Cu2MnSiSe4 [Fmm2]
functional: HSE06
remark: doubtful: it includes the strain energy of another functional's geometry
enthalpy of formation: -0.58 eV atom⁻¹

vacancy-ordered double perovskite Cs2ZrBr6
functional: r²SCAN
enthalpy of formation: -2.05 eV atom⁻¹
lab value: formation enthalpy -1665 kJ/mol (298 K)

RbCaSbI6 [P312], +0.75% biaxial strain in the (0001) plane
functional: r2SCAN+D4
volume per atom: 47.3 Å³/atom

Ir3Ga2Al [P4/mmm], +0.75% biaxial strain in the (001) plane
functional: PBEsol
remark: without LO-TO splitting
highest Γ-point phonon frequency: 365 cm^-1

ordered Mg0.2Zn0.8Se [I-4m2]
functional: HSE06
theoretical minimum direct band gap: 2.532 eV

K2LaAgI6 [P-3m1]
functional: HSE06
enthalpy of formation: -1.45 eV atom⁻¹

CaNi3In2 [P6/mmm]
functional: PBEsol
average DOS within approximately ±0.2 eV of the Fermi level: 0.429 states/eV per atom
polycrystalline shear modulus in the Voigt-Reuss-Hill approximation: 55.32 GPa
polycrystalline Young's modulus (Hill): 140.3 GPa
elastic tensor component C11: 153.2 GPa
elastic tensor component C12: 52.19 GPa
elastic tensor component C13: 73.01 GPa

Li4HgN2 [R-3m]
functional: PBEsol
effective mass of electrons: 0.48 m_0

Sr2SnPbBr8 [C2/m]
functional: r2SCAN+rVV10
effective mass of electrons: 0.69 m_0

NbAl3 [P63/mmc]
functional: LDA
average DOS within approximately ±0.2 eV of the Fermi level: 0.542 states/eV per atom

BaCaScTaO6 [F-43m]
functional: r²SCAN
volume per atom: 13.4 Å³/atom

CuCdHgAs2O8 [P1]
functional: PBEsol
effective mass of electrons: 0.33 m_0

Hf2P2Se [P-3m1]
functional: QSGW
theoretical minimum direct band gap: 1.204 eV

AgCu5 [P4/mmm], at 10 GPa
functional: PBEsol
volume per atom: 11.6 Å³/atom

KBeP [P63/mmc]
functional: PET-OMAD-S (machine-learned potential)
polycrystalline shear modulus in the Voigt-Reuss-Hill approximation: 37.15 GPa
polycrystalline Young's modulus (Hill): 88.28 GPa
elastic tensor component C11: 138.4 GPa
elastic tensor component C12: 26.93 GPa
elastic tensor component C13: 10.10 GPa
elastic tensor component C33: 76.13 GPa

YSc2AlN4 [R-3m]
functional: HSE06
theoretical minimum direct band gap: 2.352 eV